crystal  symmetry  functional  volume [Å³/atom]
Fe2Pb  P-3m1  PBEsol  15.1